crystal, space group, system, functional, remark, formation energy per atom [eV/atom]
MgLaPt2Al2, P-3m1, -, HSE06, -, -1.1
TiZr5N5, C2/m, -, r²SCAN, -, -1.8
CaAg4P2, R-3m, -, PET-MAD-S 1.6 (machine-learned potential), -, -0.3
CoNiAs, F-43m, -, OFR2, -, -0.2
TaNb2WS8, P-6m2, -, r²SCAN-L, doubtful: it includes the strain energy of another functional's geometry, -1.1
Hf3Zr2MnGaSb2, Amm2, magnetic ordering: ferromagnetic, vdW-DF, doubtful: it includes the strain energy of another functional's geometry, -0.3
RbLi2CrO4, I-42m, magnetic ordering: ferromagnetic, vdW-DF-cx, doubtful: it includes the strain energy of another functional's geometry, -2.2
LaAuIn5, P4/mmm, -, r²SCAN, -, -0.4